Simulation summary

| Crystal | Symmetry | Case | Method | Calculated smallest direct gap [eV] |
|---|---|---|---|---|
| CuF₆GaNa₂ | C2/m, no. 12 | constrained to the Ag₂CuGaF₆ lattice | DFT-r2SCAN | 2.902 |